CN$_{3}$Ti$_{3}$W in No. 123 was studied in r2SCAN+SOC, where its volume equals 9.7 Å³ per atom.